* MnAu14Ge [Amm2], neutral vacancy on the Au sublattice (site 5 of 7), 32-site supercell: DFT (PBEsol) near-Fermi-level density of states (DOS, window half-width ≈ 0.4 eV) 0.378 states/eV per atom, spin polarization near E_F -11.49 %, highest spin moment of any atom 4.082 Bohr magnetons
* Ta2Mo [I4/mmm], neutral vacancy on the Mo sublattice, 27-site supercell: r2SCAN meta-GGA near-Fermi-level density of states (DOS, window half-width ≈ 0.4 eV) 0.894 states/eV per atom